Compound & Space group & Case & Theory & Remark & Result \\
\hline
hexagonal Ti$_2$PbC (titanium lead carbide) & #194 & - & DFT-r2SCAN & not checked against measurements & share of the Fermi surface area (open sheets) 94 %; share of the Fermi surface area (closed electron pockets) 6 % \\
tetragonal Hf$_2$Ni$_2$Sn intermetallic & #127 & - & DFT-r2SCAN & not checked against measurements; the lattice has imaginary phonons at 295 K in one or more functionals & share of the Fermi surface area (open sheets) 89 %; share of the Fermi surface area (closed hole pockets) 9 %; share of the Fermi surface area (closed electron pockets) 3 % \\
hcp Pb & P63/mmc & - & DFT-r2SCAN & not checked against measurements; the lattice has imaginary phonons at 295 K in one or more functionals & share of the Fermi surface area (open sheets) 61 %; share of the Fermi surface area (closed hole pockets) 38 % \\
tetragonal LuNi$_2$Ge$_2$ (lutetium nickel germanide) & #139 & - & DFT-r2SCAN & not checked against measurements & share of the Fermi surface area (open sheets) 75 %; share of the Fermi surface area (closed hole pockets) 22 %; share of the Fermi surface area (closed electron pockets) 4 % \\
Heusler Ni$_2$HfAl & #225 & - & DFT-r2SCAN & not checked against measurements & share of the Fermi surface area (open sheets) 72 %; share of the Fermi surface area (closed electron pockets) 13 %; share of the Fermi surface area (closed hole pockets) 15 % \\
CaNiN & P42/mmc & - & DFT-r2SCAN & not checked against measurements & share of the Fermi surface area (open sheets) 100 % \\
B2 nickel monoaluminide & #221 & - & DFT-r2SCAN & not checked against measurements & share of the Fermi surface area (open sheets) 91 %; share of the Fermi surface area (closed hole pockets) 10 % \\
orthorhombic LuGe$_2$ (lutetium germanide) & #63 & - & DFT-r2SCAN & not checked against measurements & share of the Fermi surface area (open sheets) 79 %; share of the Fermi surface area (closed hole pockets) 19 % \\
TiB & Pnma & - & DFT-r2SCAN & not checked against measurements & share of the Fermi surface area (open sheets) 96 %; share of the Fermi surface area (closed hole pockets) 4 % \\
cubic Li$_2$AuGa intermetallic & #216 & - & DFT-r2SCAN & not checked against measurements & share of the Fermi surface area (open sheets) 87 %; share of the Fermi surface area (closed hole pockets) 12 % \\
delta-Ni2Al3 & P-3m1 & - & DFT-r2SCAN & not checked against measurements & share of the Fermi surface area (open sheets) 79 %; share of the Fermi surface area (closed hole pockets) 19 %; share of the Fermi surface area (closed electron pockets) 2 % \\
orthorhombic rhodium monosilicide & #62 & - & DFT-r2SCAN & not checked against measurements & share of the Fermi surface area (open sheets) 57 %; share of the Fermi surface area (closed hole pockets) 43 % \\
SrAg2Ge2 & I4/mmm & - & DFT-r2SCAN & not checked against measurements & share of the Fermi surface area (open sheets) 98 %; share of the Fermi surface area (closed hole pockets) 2 % \\
L12 TiRh$_3$ & - & - & DFT-r2SCAN & not checked against measurements & share of the Fermi surface area (open sheets) 36 %; share of the Fermi surface area (closed hole pockets) 45 %; share of the Fermi surface area (closed electron pockets) 19 % \\
YAu2Si2 & I4/mmm & - & DFT-r2SCAN & not checked against measurements & share of the Fermi surface area (open sheets) 100 % \\
hexagonal LiPt intermetallic & #187 & - & DFT-r2SCAN & not checked against measurements & share of the Fermi surface area (open sheets) 80 %; share of the Fermi surface area (closed electron pockets) 21 % \\
orthorhombic Ni$_3$Sn intermetallic & #59 & with b the longer of the a and b axes & DFT-r2SCAN & not checked against measurements & share of the Fermi surface area (open sheets) 100 % \\
cubic PtAg$_3$ intermetallic & #221 & - & DFT-r2SCAN & not checked against measurements & share of the Fermi surface area (open sheets) 95 %; share of the Fermi surface area (closed hole pockets) 5 % \\
D88 pentatitanium trisilicide & - & - & DFT-r2SCAN & not checked against measurements & share of the Fermi surface area (open sheets) 33 %; share of the Fermi surface area (closed hole pockets) 55 %; share of the Fermi surface area (closed electron pockets) 12 % \\
cubic ScPd intermetallic & #221 & - & DFT-r2SCAN & not checked against measurements & share of the Fermi surface area (open sheets) 82 %; share of the Fermi surface area (closed electron pockets) 18 % \\
tetragonal NbIr intermetallic & #123 & - & DFT-r2SCAN & not checked against measurements; the lattice has imaginary phonons at 295 K in one or more functionals & share of the Fermi surface area (open sheets) 50 %; share of the Fermi surface area (closed hole pockets) 51 % \\
body-centered tetragonal indium metal & - & - & DFT-r2SCAN & not checked against measurements & share of the Fermi surface area (closed hole pockets) 88 %; share of the Fermi surface area (closed electron pockets) 12 % \\
cubic Cu$_2$HfIn intermetallic & #225 & - & DFT-r2SCAN & not checked against measurements & share of the Fermi surface area (open sheets) 100 % \\
tetragonal PtCd intermetallic & #123 & - & DFT-r2SCAN & not checked against measurements & share of the Fermi surface area (open sheets) 100 % \\
AlB2-type NbB2 & P6/mmm & - & DFT-r2SCAN & not checked against measurements & share of the Fermi surface area (open sheets) 72 %; share of the Fermi surface area (closed electron pockets) 27 % \\
hexagonal LuPdAl intermetallic & #189 & - & DFT-r2SCAN & not checked against measurements; the lattice has imaginary phonons at 295 K in one or more functionals & share of the Fermi surface area (open sheets) 77 %; share of the Fermi surface area (closed hole pockets) 16 %; share of the Fermi surface area (closed electron pockets) 6 % \\
tetragonal moly disilicide & - & - & DFT-r2SCAN & not checked against measurements & share of the Fermi surface area (closed electron pockets) 50 %; share of the Fermi surface area (closed hole pockets) 50 % \\
tetragonal YPd$_2$Si$_2$ (yttrium palladium silicide) & #139 & - & DFT-r2SCAN & not checked against measurements & share of the Fermi surface area (open sheets) 75 %; share of the Fermi surface area (closed hole pockets) 24 % \\
theta-CuGa$_2$ & #123 & - & DFT-r2SCAN & not checked against measurements & share of the Fermi surface area (open sheets) 69 %; share of the Fermi surface area (closed electron pockets) 13 %; share of the Fermi surface area (closed hole pockets) 18 % \\
CaCu5-type LaCu5 & P6/mmm & - & DFT-r2SCAN & not checked against measurements & share of the Fermi surface area (open sheets) 77 %; share of the Fermi surface area (closed electron pockets) 20 %; share of the Fermi surface area (closed hole pockets) 4 % \\
rhombohedral SrCu$_2$Ga intermetallic & #166 & - & DFT-r2SCAN & not checked against measurements & share of the Fermi surface area (open sheets) 96 %; share of the Fermi surface area (closed electron pockets) 3 % \\
tetragonal CaNi$_2$P$_2$ (calcium nickel phosphide) & #139 & - & DFT-r2SCAN & not checked against measurements & share of the Fermi surface area (open sheets) 100 % \\